[MACE-MPA-0 (machine-learned potential)] ordered Ca3In0.5Ga0.5O (#225), P = 4 GPa: volume = 21.5 Å3/atom